Simulation summary

Crystal & Space group & Case & Functional & Remark & Result \\
\hline
reaction cod* → cyclo[CCH2CH2CHCHCH2CH2CH]* + H* on Rh(211) & - & cod: 1,5-cyclooctadiene & optB88-vdW//rev-vdW-DF2 & not checked against measurements & reaction energy relative to isolated adsorbed species, without coadsorbate interactions -0.05 eV \\
a-InGaZnO (In:Ga:Zn = 1:1:4) & - & O atom (neighbours Ga at 1.89 Å (which has 4 O), Zn at 1.91 Å (4 O), In at 2.13 Å (5 O); 2.3 Å from the defect) at an O vacancy (charge +2; the missing O was bonded to 1 In, 1 Ga and 1 Zn; nearest metals In at 2.3 Å, Zn at 2.5 Å, Ga at 2.7 Å, In at 3.4 Å and In at 3.5 Å) & DFT (r2SCAN) & such values missed their lab check; a learned potential made the glass & ¹⁷O quadrupolar coupling constant C_Q 5.18 MHz; asymmetry parameter η of the electric field gradient tensor 0.66 \\
gas-phase reaction In(C5Me5) → In + C5Me5 & - & - & a collision-limit estimate on r2SCAN-D4//PBE0-D3(BJ) & not checked against measurements; spin-orbit coupling is treated only roughly & upper limit of log10 k∞ (k∞ in s⁻¹) at 200 °C -11.0; upper limit of log10 k∞ (k∞ in s⁻¹) at 300 °C -6.0; upper limit of log10 k∞ (k∞ in s⁻¹) at 400 °C -2.5 \\
reaction Ti(N(CH3)2)(NH3)(Cp)* → Ti(NH3)(Cp)* + N(CH3)2* on N/Ti-terminated TiN(100) & - & - & RPBE//rev-vdW-DF2 & this method puts whole depositions too far uphill & reaction energy relative to isolated adsorbed species, without coadsorbate interactions 0.57 eV \\
the gas-phase reaction Al(CH3CH(CH3)O)(CH3)2 + cyclo[OSiH2OSiH2] → Al(OSiH2OSiH2CH3)(CH3CH(CH3)O)(CH3) & - & second reactant: a molecular model of a siloxane ring of two Si; surface modeled: silica & ωB97X-D3(BJ) & - & activation entropy at 298 K and 1 bar relative to the separated reactants on the singlet surface -208.3 J/(mol K); ZPE(TS) − ΣZPE(isolated reactants) for the singlet path 9.4 kJ/mol \\
pair of neutral As and Ir atoms in vacuum & - & lowest electronic state found, head-on collision, by centre-of-mass energy & scalar-relativistic LDA & not checked against measurements & minimum interatomic separation R_min in a collision at 1000 eV 0.675 Å; minimum interatomic separation R_min in a collision at 3000 eV 0.500 Å \\
gas-phase reaction B(tBu)Cl2 → BHCl2 + Me2C=CH2 & - & - & CCSD(T)//PBE0-D3(BJ) & the same calculation in ωB97M-V missed its lab check & one-step activation enthalpy at 298 K 175.8 kJ/mol \\
Ge(100)-p(2×2) + 12.5 O/nm², adsorbed on the bare buckled-dimer surface & - & 1.28 nm² cell & r2SCAN+rVV10 & a rebuilt layer, which a real surface needn't reach; from a provisional projection & avg. ICOHP (Ge–Ge back bonds, intact), before modification, surface Ge binding 2 added O -4.79 eV; final-state average ICOHP of the unbroken back bonds to Ge of surface Ge atoms having 2 added O neighbors -5.32 eV \\
gas-phase ion-pair formation e⁻ + CH3CHFCH3 → iPr⁺ + F⁻ + e⁻ & - & parent molecule: 2-fluoropropane & r2SCAN-D4//ωB97X-D3(BJ) & not checked against measurements & thermochemical threshold at 0 K 8.84 eV \\
clean Mo(110) & - & Cl atom (bonded to 3 Mo of the surface; one of 4 alike) of reacted MoCl5 (split into ClMo (on Mo) and 4 × Cl (on Mo)), coverage 0.89 per nm² & r2SCAN on r2SCAN+rVV10 geometries & other products may be lower & ground-state q_Bader(Cl) -0.61 e; Cl Bader charge (core-hole state, incl. hole charge) -0.10 e; increase in the adsorbate's Bader electron population with the core hole (an overestimate of the charge transfer) 0.60 \\
pair of neutral Ga and Hf atoms in vacuum & - & lowest electronic state found, spin-unrestricted & scalar-relativistic CCSD(T) & unlike r2SCAN's & twice the total spin projection (2S_z) at 0.9 Å 1; twice the total spin projection (2S_z) at 2.2 Å 3 \\
a 6-atom Ru cluster on a free monolayer of MoS2, with one top S in 16 missing & - & lowest flat-lying form & r2SCAN+rVV10 & the flat form isn't level & minimum intra-cluster Ru-Ru bond length 2.29 Å; shortest interatomic distance to S in the surface 2.20 Å; net atomic charge summed over the cluster, Bader method 0.85 e; net spin magnetisation of the cluster by Hirshfeld partitioning 1.9 Bohr magnetons; cluster/support interaction energy with the isolated cluster kept at its adsorbed geometry (positive for attraction) 8.26 eV \\
gas-phase reaction SiCl3(CH2CH2CH3) + cyclo[NHSiH2NHSiH2] → SiCl2(CH2CH2CH3)(NHSiH2NHSiH2Cl) & - & second reactant: a molecular model of a silazane ring of two Si; surface modeled: silicon nitride & r2SCAN-D4//ωB97X-D3(BJ) & not checked against measurements; a structure keeps a stray imaginary mode & enthalpy of reaction at 298 K -122.3 kJ/mol \\
Al(C2H5)2* + TiI4* ⟶ Al(C2H5)2I* + TiI3* step at the Al-terminated γ-TiAl (110) slab & - & - & harmonic transition-state theory on rev-vdW-DF2 & this method missed its lab check on barriers; the saddle has no imaginary mode on a rigid slab; the program warned about an electronic state; close to its periodic image, so may depend on the cell's size; a reactant or product has no intact minimum & log10 of the reverse rate constant in s⁻¹ at 300 °C, per site at unit coverages 12.5 \\
alpha-quartz SiO2 & P3221 & Ga on Si's site next to P on Si's site, charge -1, spin 1/2, about C1 symmetry, nucleus: P with 4 O at 1.54 to 1.70 Å, part of the defect and with the most spin & PBEsol on HSE06 geometries & this charge is never the stable one & site spin magnetisation (Voronoi-cell integration) 0.491 electrons \\
GaEt3 adsorbed on bare β-Ga2O3(010) & - & coverage 0.73 per nm², reacted: split into GaC4H10 (on O) and C2H5 (on Ga), 1 Ga-C bond opened & ωB97M-V//r2SCAN+rVV10 & not checked against measurements; the surface is metastable, as it has a lower form; other products may be lower & adsorption energy of the reacted state relative to the gas-phase molecule (negative if exothermic) -3.89 eV \\